Simulation summary

Task: estimate the binary-encounter-Bethe (BEB) theory on G0W0 levels//ωB97X-D3(BJ) result for gaseous C2F5CH2OH (name: 2,2,3,3,3-pentafluoro-1-propanol) (remark: not checked against measurements).
Answer: total electron ionization cross section at 100 eV 12.9 Å², total electron ionization cross section at 200 eV 11.7 Å², total electron ionization cross section at 500 eV 7.70 Å² and total electron ionization cross section at 1000 eV 4.89 Å²

Task: estimate the TASK on r²SCAN geometries result for wurtzite CdSe (P63mc) with In on 6.25% of the Cd sites (1.1×10²¹ cm⁻³) (periodic array of neutral dopants, at the undoped r2SCAN+rVV10 lattice, no spin-orbit coupling) (remark: not checked against measurements).
Answer: host-core-aligned shift of the valence band maximum (VBM) with doping -0.042 eV, Bloch spectral weight of the VB edge 96 %, indium character of the valence band edge 0.3 %, shift of the conduction band minimum on doping, referenced to the host atomic cores -0.319 eV, remaining spectral weight at the bottom of the conduction band 82 % and atom-projected weight of In at the conduction band edge EC 16 %

Task: estimate the LAK on r²SCAN geometries result for a Zn atom (bonded to 4 O; 3.67 Å from the defect) at an O vacancy (charge 0; the missing O was bonded to 2 In and 1 Ga; nearest metals Ga at 1.5 Å, In at 1.7 Å, In at 2.2 Å, Ga at 3.3 Å and Ga at 3.5 Å) in amorphous In-Ga-Zn-O (In:Ga:Zn = 1:1:2) (remark: such values missed their lab check; a learned potential made the glass).
Answer: electric quadrupole interaction constant C_Q(⁶⁷Zn) 23.0 MHz

Q: What does LAK with a full core hole on r²SCAN geometries give for an O atom (neighbours Ga at 1.80 Å (which has 4 O), Ga at 1.83 Å (4 O), Zn at 1.96 Å (4 O)) in amorphous Ga-Zn-O with Ga:Zn = 1:2 (pristine, quenched model 7, 1 eV broadening, energies calibrated against the measured ZnO peak) (remark: not checked against measurements; a learned potential made the glass)?
A: The O K-edge absorption intensity at the top of peak 1 of 2 (as a cross section) is 1.15 Mb and the O K-edge XAS intensity at the top of peak 2 of 2 (as a cross section) is 0.43 Mb.

Q: What does optB88-vdW on rev-vdW-DF2 geometries give for an ordered monolayer of the carboxylic acid C5H10O2 (R-COOH → RCOO* + ½ H2, R = butyl) on bare Ti(0001) (3.85 molecules per nm², 2 per cell) (remark: not checked against measurements; r2SCAN+rVV10's magnetism here may be an artefact; noisy by about 0.05 eV)?
A: The bare-substrate work function is 4.58 eV.

Q: What does PBE0-D3(BJ) on r²SCAN+rVV10 geometries give for one triplet O2 molecule in vitreous La₂Si₂O₇ (at one cell's bottleneck, in a ring of 4 La and 4 O atoms, centred 1.38 Å from the nearest atom of the undisturbed glass, closest contact O to O 2.40 Å) (remark: not checked against measurements; a learned potential made the glass; bonds of the glass change; the search can miss sites where the gas takes an electron or reacts)?
A: The bottleneck energy of the easiest permeation path through the glass, relative to the permeant in vacuum is 1.90 eV and the diffusion barrier (highest point on the lowest-barrier path through the glass, relative to the lowest-energy site) is 1.24 eV.

Q: What does DD-PBE0 on HSE06 geometries give for an As–Ca defect pair (As(N)–Ca(Ga)) in wurtzite gallium mononitride (charge +2, spin 1/2, about C1 symmetry, nucleus: Ga with 3 N at 1.88 to 1.89 Å, 2.79 Å from the atom with the most spin)?
A: The ⁶⁹Ga quadrupole coupling constant is 89.2 MHz and the Voronoi spin population of the atom is 0.025 electrons.

Q: What does r²SCAN+rVV10 give for a parallel bilayer of CdI2-type ZnBr2 on ZrSe2 sliding from AbC AbC to AbC BcA stacking (site order bottom to top, uppercase = anion, coherently strained layers) (remark: not checked against measurements; rough, as the fitted sliding curve is poor; the shear stress is rough)?
A: The maximum interlayer shear stress for sliding out of AbC AbC stacking is 302 MPa.

Q: What does r²SCAN on r²SCAN+rVV10 geometries give for a surface O atom (bonded to 2 Hf, and to Hf of the adsorbate; 1.0 Å below the adsorbate-free surface's top heavy atom) beside reacted Hf(NMe2)4 (split into C6H19HfN3 (with H from the slab, on Hf and O) and C2H7N (with H from the slab, with no bond to the surface)) on hydroxyl-terminated monoclinic HfO₂ (-111) (terminal OH: 2.3 nm⁻², bridging OH: 2.3 nm⁻², H₂O: 2.3 nm⁻²) (0.76 nm⁻² coverage) (remark: other products may be lower)?
A: The ground-state q_Bader(O) is -1.28 e and the final-state partial charge on O from Bader analysis, including the charge of the core hole is -0.78 e.

Task: estimate the LAK on r²SCAN geometries result for a Zn atom (bonded to 4 O at 1.98 to 2.04 Å) in amorphous In-Zn-O with In:Zn = 1:5 (non-defective cell, melt-quench realization 3) (remark: such values missed their lab check; a learned potential made the glass).
Answer: electric quadrupole interaction constant C_Q(⁶⁷Zn) 22.3 MHz

Task: estimate the PW6B95-D3(BJ)//ωB97X-D3(BJ) result for the reactant complex of the gas-phase protolysis Rh(CH2CHCH2)3 + CH3C(O)OH → Rh(CH2CHCH2)2(CH3C(O)O) + CH3CHCH2 (singlet) (remark: not checked against measurements).
Answer: enthalpy relative to the separated reactants at 298 K -28.9 kJ mol⁻¹

Task: estimate the HSE06 result for a Cd–Cd defect pair (Cd(In)–Cd(In)) in zinc-blende indium monophosphide (charge -1, spin 1/2, about C2v symmetry, nucleus: Cd with 4 P at 2.54 to 2.60 Å, part of the defect, 2.6 Å from the atom with the most spin, mean of 2 alike) (remark: probably depends on the cell's size; the isotropic part lacks core polarization).
Answer: isotropic part of the hyperfine interaction with cadmium-111 152 MHz and axial part (A∥ − a_iso)/2 of the cadmium-111 hyperfine interaction -21.0 MHz

Task: estimate the DD-RSH-CAM result for substitutional Ir on the Ge site in tetragonal ordered Ge₀.₂₅Si₀.₇₅ [P-4m2] (ordered alloy) (remark: this method missed its lab check on levels).
Answer: luminescence band width at room temperature for capture of a hole by the defect with charge 0 0.20 eV

Task: estimate the r²SCAN+rVV10 result for a wurtzite Al₀.₆₇Sc₀.₃₃N(0001) capacitor with short-circuited Mo(110) electrodes (8 cation planes thick, ordered alloy with zigzag chains of the rarer cation, at +1% biaxial strain, bcc Mo strained to fit the film, abrupt single-domain model) (remark: this method missed its lab check; includes any change in the interface's bonding).
Answer: ferroelectric modulation of the electron barrier height (polarisation away from minus towards the electrode) -0.31 eV and λ_eff -0.014 Å

Task: estimate the r2SCAN result for an O atom (bonded to 1 In and 2 Ga; 2.74 Å from the defect) (the higher in coupling of 2 such) at interstitial H (charge -1; as H on metal; nearest metals In at 1.9 Å, In at 2.0 Å, Ga at 3.0 Å, Ga at 3.2 Å and In at 3.4 Å) in amorphous In-Ga-Zn-O (In:Ga:Zn = 2:3:1) (remark: such values missed their lab check; a learned potential made the glass; the structure isn't a minimum in HSE06; usually not the lowest form at this charge).
Answer: ¹⁷O C_Q 5.49 MHz and asymmetry ηQ of the quadrupole coupling tensor 0.12

Q: What does binary-encounter-Bethe (BEB) theory on G0W0 levels//ωB97X-D3(BJ) give for gaseous CdI2 (name: cadmium diiodide) (remark: not checked against measurements)?
A: The total electron ionization cross section at 10 eV is 0.0668 Å², the total electron ionization cross section at 12 eV is 1.79 Å², the total electron ionization cross section at 15 eV is 4.74 Å², the total electron ionization cross section at 20 eV is 8.29 Å², the total electron ionization cross section at 30 eV is 12.6 Å² and the total electron ionization cross section at 50 eV is 15.1 Å².